Calculated properties

* SnGeSb2 [P-3m1]: DFT (r2SCAN) (remark: doubtful: it includes the strain energy of another functional's geometry) GeSb–SnSb mixing energy (P63/mmc endmembers as reference) 10.51 meV atom⁻¹
* trigonal ordered Sn0.75Ge0.25Sb [P-3m1]: DFT-PBE (remark: doubtful: the cell and its end members may not have kept one structure) GeSb–SnSb mixing energy (P63/mmc endmembers as reference) 6.579 meV atom⁻¹